Computed values

[PET-OMat-S (machine-learned potential)] calcium titanium oxide CaTi₂O₄ (space group Cmcm), +1.6% axial strain in the [010] direction: E_strain = 1.899 meV atom⁻¹, uniaxial stress (+ tensile, − compressive) = 3.445 GPa
[PBE] barium zirconium titanium oxide Ba₂ZrTiO₆ (space group Pmm2) (remark: doubtful): m_h* (harmonic average over directions) = 1.287 m_e
[HSE06] magnesium cadmium sulfide Mg₅Cd₃S₈ (space group P4̄2m) (remark: doubtful: it includes the strain energy of another functional's geometry): E − E(P4̄ ordering) = 1.116 meV atom⁻¹
[PBEsol] Ba2FeSnO6 (space group P4/mmm), -2.25% uniaxial strain along [001], other dimensions held: maximum local spin moment = 2.855 μB, E_strain = 6.437 meV atom⁻¹, uniaxial stress (+ tensile, − compressive) = -6.957 GPa
[LDA] Li₂PbPAs (space group P4mm): DOS within ~0.2 eV of E_F = 0.408 states/eV per atom
[PBE] intermetallic PtAu₂ (space group I4/mmm): density = 19.10 g cm⁻³, avg. NN distance r_NN = 2.867 Å, a-axis length = 2.886 Å, c-axis lattice parameter = 12.29 Å, mean distance d_avg of the 12 nearest atoms from the Au site = 2.898 Å
[r²SCAN] lead silicide PbSi₇ (space group I4̄2m): density = 3.810 g cm⁻³, avg. NN distance r_NN = 2.389 Å, a-axis length = 5.608 Å, c-axis lattice parameter = 11.19 Å, mean distance d_avg of the 4 nearest atoms from the Pb site = 2.614 Å
[r²SCAN] SnGe6Pb (space group P3m1): cell volume per atom = 26.6 Å3/atom
[LDA] WNbS₃Se (space group Cm): DOS within ~0.4 eV of E_F = 0.430 states/eV per atom
[vdW-DF-cx] rock-salt LaAs (space group Fm3̄m), (001) plane strained biaxially by +1.5%: E_strain = 6.812 meV atom⁻¹, avg. in-plane stress (+ = tension) = 2.506 GPa
[GW (G₀W₀@PBE)] hexagonal BN, (0001) plane strained biaxially by +1.2%: calculated band-gap energy = 5.03 eV [experiment: unstrained BN (hexagonal, P63/mmc): band gap 5.97 eV (bulk)]
[PBEsol] intermetallic V₂RuFe (space group P4/mmm), (100) plane strained biaxially by -1.6%: cell volume per atom = 12.2 Å3/atom
[WC] intermetallic ScAg₂Cd (space group Fm3̄m): calculated band-gap energy = 0.00 eV
[r²SCAN] molybdenum titanium selenide Mo₂TiSe₆ (space group P3̄m1): DOS within ~0.2 eV of E_F = 0.389 states/eV per atom
[PBE] W₄BS (space group I4̄m2): enthalpy of formation = 0.40 eV atom⁻¹
[r2SCAN+D4] In₃As₂Sb (space group Cm) (remark: doubtful: it includes the strain energy of another functional's geometry): enthalpy of formation = -0.30 eV atom⁻¹